First-principles data

A neutral Ta-on-In antisite in InTaO4 [I41md] (24-atom cell) was studied in PBEsol+SOC (remark: doubtful: the moment doesn't fit the electron count, so bands are partly filled on this k-mesh), where its net spin moment of the cell equals 1.036 μB, its largest spin moment on one atom equals 0.398 μB and its largest orbital moment on one atom, in size equals 0.121 μB. Within rev-vdW-DF2, Si2TaTi2 [P4/mbm] (remark: doubtful: it includes the strain energy of another functional's geometry) is found to have a formation energy of -0.75 eV/atom. NbPdZr2 [P4/mmm] was studied in PET-OMAD-S (machine-learned potential), where its volume equals 18.8 Å³/atom. Within r²SCAN, Ag2CdSSe3Sn [Cm] is found to have a lattice constant a of 8.344 Å, a lattice constant b of 8.452 Å and a lattice constant c of 7.414 Å. Ir2PuSi2 [P4/nmm] was studied in r²SCAN (remark: not the ground state), where its density of states within about 0.4 eV of the Fermi level equals 0.847 states/eV per atom, its spin polarisation near the Fermi level equals 48.21 % and its largest spin moment on one atom equals 4.908 μB. Within r²SCAN, the (10-10) Pd5Zn surface [P-62m] (16.3-Å-thick slab) is found to have a density of states within about 0.2 eV of the Fermi level of 1.463 states/eV per atom. Within HSE12, FeCo4Ni [P3m1] (remark: doubtful: the run may have ended in a false, metastable or unconverged electronic or spin state) is found to have a net magnetic moment of 1.91 μB/atom. Within vdW-DF2, Be incorporated on the Zn sublattice in LN-type zinc metatitanate (on 1 of 8 sublattice sites) is found to have a calculated widest gap near the Fermi level of 2.821 eV and a calculated gap between filled and empty levels of 2.821 eV. In experiments on undoped ZnTiO3 (R-3), the band gap is 3.1 eV. Within GAM, a neutral Nb vacancy in N6NbTi4Zr [P3m1] (48-atom supercell, elemental reference states) (remark: doubtful: it includes the strain energy of another functional's geometry) is found to have a formation energy of 0.38 eV. Co8Mo [I4/mmm] was studied in PBEsol, where its net magnetic moment equals 0.99 μB/atom. A 2D sheet of manganese(II) fluorosulfate [P-3] (1-layer) was studied in HSE06+D3(BJ), where its ionization energy equals 7.92 eV. The (100) surface of Cr3Al4 [I4/mmm] (4.5 Å film) was studied in AM05 (remark: doubtful: it includes the strain energy of another functional's geometry), where its surface energy equals 2.42 J/m2.